Computed values

| Formula | Symmetry | Case | Method | Remark | Result |
|---|---|---|---|---|---|
| TaNbC2 | P-6, no. 174 | -2% equibiaxial strain in (10-10) | DFT (PBE) | - | electronic DOS in a window of about ±0.4 eV centered on the Fermi energy 0.584 states/eV per atom |
| trititanium pentaoxide (Ti3O5) | C2/m, no. 12 | - | GFN1-xTB (tight binding) | - | electronic DOS in a window of about ±0.4 eV centered on the Fermi energy 0.862 states/eV per atom |
| Ti2Re2SSe7 | P3m1, no. 156 | - | DFT (LDA) | - | electronic DOS in a window of about ±0.4 eV centered on the Fermi energy 0.668 states/eV per atom |
| Mn2AgAl | P4/mmm, no. 123 | spins antiparallel between neighbouring (001) planes | DFT (PBEsol) | - | electronic DOS in a window of about ±0.4 eV centered on the Fermi energy 0.747 states/eV per atom; largest local magnetic moment (spin contribution) 2.876 μB; E − E_FM (FM-initialized reference) -8.06 meV per Mn atom |
| hexagonal iron monogermanide | - | spin-unpolarized | DFT (PBE) | doubtful | electronic DOS in a window of about ±0.4 eV centered on the Fermi energy 1.518 states/eV per atom |
| Pt8Ge3Si5 | Pm, no. 6 | +1.5% shear deformation between [010] and [100] | DFT (LDA) | - | electronic DOS in a window of about ±0.4 eV centered on the Fermi energy 0.253 states/eV per atom; strain energy 0.630 meV atom⁻¹; τ 0.910 GPa |
| CuZnO2 | P3m1, no. 156 | +1.12% shear deformation between [1-100] and [0001] | DFT (r2SCAN) | - | electronic DOS in a window of about ±0.4 eV centered on the Fermi energy 0.684 states/eV per atom; strain energy 0.098 meV atom⁻¹; τ 0.247 GPa |
| monoclinic Nb6C5 | - | - | DFT (PBE) | - | electronic DOS in a window of about ±0.4 eV centered on the Fermi energy 0.355 states/eV per atom |
| Mo3VS8 | Pmm2 | +1% biaxial strain in the (010) plane | DFT (LDA) | - | electronic DOS in a window of about ±0.4 eV centered on the Fermi energy 0.242 states/eV per atom |
| TaMo3S7Te | Cm | - | DFT (LDA) | - | electronic DOS in a window of about ±0.4 eV centered on the Fermi energy 0.246 states/eV per atom |
| YAu4Al8 | I4/mmm | on the lattice of YCu4Al8 | DFT (PBE) | - | electronic DOS in a window of about ±0.4 eV centered on the Fermi energy 0.263 states/eV per atom |
| TaMoSe4 | P-3m1, no. 164 | +1.5% equibiaxial strain in (0001) | DFT (PBE) | doubtful | electronic DOS in a window of about ±0.4 eV centered on the Fermi energy 0.349 states/eV per atom |
| Ni2Cu3Al | Pm, no. 6 | -2.4% equibiaxial strain in (001) | DFT (PBE) | - | electronic DOS in a window of about ±0.4 eV centered on the Fermi energy 0.722 states/eV per atom; spin polarization near the Fermi level -23.96 %; largest local magnetic moment (spin contribution) 0.347 μB; strain energy 14.02 meV atom⁻¹; mean in-plane stress σ_∥ (positive = tensile) -8.146 GPa |
| Nb5P6 | P63/mcm | -0.75% biaxial strain in the (0001) plane | DFT (PBE) | - | electronic DOS in a window of about ±0.4 eV centered on the Fermi energy 0.453 states/eV per atom |
| ZrW3Si4 | Cmc2_1, no. 36 | at the lattice parameters of ZrTi3Si4 | DFT (r2SCAN) | - | electronic DOS in a window of about ±0.4 eV centered on the Fermi energy 0.564 states/eV per atom |
| La3FeAl2O9 | P4/mmm, no. 123 | uniaxial strain ∥ [001]: -2% | DFT (PBEsol) | - | electronic DOS in a window of about ±0.4 eV centered on the Fermi energy 0.197 states/eV per atom; spin polarization near the Fermi level -65.22 %; largest local magnetic moment (spin contribution) 2.174 μB; strain energy 4.475 meV atom⁻¹; stress along the uniaxial loading direction (positive for tension) -6.315 GPa |